Computed values

hydrogen-covered silicon (001)-2×1 surface containing rebonded SB steps, reaction H* + H* → H2(g) (recombinative desorption) at the two atoms of the upper terrace's last dimer (Si-H and Si-H), 4.73 nm² surface cell | transition-state theory on rev-vdW-DF2//r2SCAN+rVV10 (remark: r2SCAN+rVV10 missed its lab check on barriers; a bare dimer is flat rather than buckled in some state) | lg(k/s⁻¹) at 400 °C -4.2 | lg(k/s⁻¹) at 600 °C -0.1 | lg(k/s⁻¹) at 800 °C 2.4 | lg(k/s⁻¹) at 1000 °C 4.2
Si0.5Ge0.5(100) 2×1 with a single Cl bonded to each dimer atom, etch step (*Ge)GeCl3 → *GeCl + GeCl2(g) (GeCl2 leaving; once the site has reacted with 2 Cl2), Ge site, starting bond distances to Cl/Cl/Cl/Ge = 2.17/2.17/2.18/2.57 Å, 1.22 nm² cell | transition-state theory on HSE06-D3(BJ)//r2SCAN+rVV10 with a ωB97M-V cluster correction (remark: r2SCAN+rVV10 missed its lab check on barriers; a lower path may exist; includes the strain of a crowded layer; one random arrangement of the alloy) | log10[k(25 °C)/s⁻¹] for crossing the barrier 3.6 | log10[k(250 °C)/s⁻¹] for crossing the barrier 7.8 | log10[k(600 °C)/s⁻¹] for crossing the barrier 10.0
α-cristobalite SiO2(101) surface with a single-silanol density of 4.9 nm⁻², reaction O-AlMe2* + H2O → O-AlMe(OH)* + CH4 (co-reactant's ligand exchange; following O-H* + AlMe3 → O-AlMe2* + CH4; the grafted Al is bonded to one O and one OH of the surface), 1.63 nm² surface cell | transition-state theory on RPBE//r2SCAN+rVV10 (remark: r2SCAN+rVV10 missed its lab check on barriers) | common logarithm of the rate constant in s⁻¹ for the adsorbed reactant to cross the barrier at 400 °C 5.8